PET-OMAD-S (machine-learned potential) run on RhIn2 [Fm-3m] finished: formation energy = -0.28 eV/atom
r2SCAN run on K2OsZnC6N6 [Fm-3m, no. 225] finished: formation energy = -0.23 eV/atom
rev-vdW-DF2 run on Ag2CuSbSe4 [I-4, no. 82] (remark: doubtful: it includes the strain energy of another functional's geometry) finished: formation energy = -0.08 eV/atom
LDA run on Sr6Mg3Zn2Cu [Cmmm, no. 65] (remark: doubtful: it includes the strain energy of another functional's geometry) finished: formation energy = -0.04 eV/atom
PBEsol run on TaZrC2 [Pmmn, no. 59] finished: formation energy = -0.83 eV/atom
rMS-RPBEl run on La3AgO6 [P2/m, no. 10] finished: formation energy = -2.54 eV/atom
r2SCAN run on BaCuGaSn2 [I4mm, no. 107] finished: formation energy = -0.45 eV/atom
AM05 run on CrPdNi4 [F-43m, no. 216] (remark: not the ground state; doubtful: it includes the strain energy of another functional's geometry) finished: formation energy = 0.12 eV/atom
PBEsol run on SrYPt2Ga2 [P-3m1] finished: formation energy = -0.95 eV/atom
optB86b-vdW run on B19 TiPt [Pmma, no. 51] finished: formation energy = -0.94 eV/atom
r2SCAN run on Mg4Sn3GeAs8 [P1, no. 1] (remark: doubtful: two programs disagree under PBEsol) finished: formation energy = -0.40 eV/atom
MACE-MPA-0+D3(BJ) (machine-learned potential) run on V4IBr7 [P3m1] (remark: not the ground state) finished: formation energy = -0.98 eV/atom
r2SCAN run on TiMoCN [P31m, no. 157] finished: formation energy = -0.61 eV/atom
PBEsol run on TaMoIr2 [Cmmm, no. 65] finished: formation energy = -0.46 eV/atom
r2SCAN run on TaV3Ga4 [Cm, no. 8] finished: formation energy = -0.20 eV/atom
HSE06 run on ZrTiNiSi3 [Amm2, no. 38] finished: formation energy = -0.54 eV/atom
LDA run on AlB4P5 [R3m, no. 160] finished: formation energy = -0.33 eV/atom
vdW-DF3-opt1 run on GaAlBi2 [R3m] finished: formation energy = 0.05 eV/atom
PBEsol run on BaLa2Cu [P4mm, no. 99] finished: formation energy = 0.04 eV/atom
PBEsol run on CaS2 [I4/mcm] finished: formation energy = -1.44 eV/atom
rev-vdW-DF2 run on ordered Ba0.875Sr0.125Si2 [Pm, no. 6] (remark: doubtful: it includes the strain energy of another functional's geometry) finished: formation energy = -0.34 eV/atom
LAK run on CaHgNi4 [F-43m, no. 216] (remark: doubtful: the cells may be in different spin or electronic states, so their differences needn't come from the stated change) finished: formation energy = 0.07 eV/atom
LDA run on Cs2TlTaSe4 [I-42m, no. 121] finished: formation energy = -0.93 eV/atom
r2SCAN run on ScNiMg [P-62m] finished: formation energy = -0.24 eV/atom